First-principles data

1. I-42m V3S(101) on Pbcn W2C(010): r2SCAN+rVV10 work of interfacial separation 5.24 J/m², minimum interfacial distance 1.96 Å, contact potential V_c -0.80 eV